Calculated properties

Crystal  Symmetry  Case  Method  Remark  Result
Hf3NbS8  -  nanosheet  DFT-PBE  doubtful: the cell and its end members may not have kept one structure  energy of mixing from HfS2 and NbS2 as such sheets 41.95 meV/atom
FeNiB2  Pmn2_1, orthorhombic  (100) face, d_slab = 4.6 Å  DFT-r2SCAN  doubtful  density of states within about 0.2 eV of the Fermi level 0.397 states/eV per atom
Sc6AlInN8  P2, monoclinic  -  DFT (LDA)  doubtful: it includes the strain energy of another functional's geometry  energy of mixing from Sc3InN4 and Sc3AlN4 in the P2/c structure 14.75 meV/atom
BiSbTe3  P2_1/m, monoclinic  -  SCAN  doubtful: the gap is so narrow that the bands may be crossed or inverted  calculated smallest direct gap 0.063 eV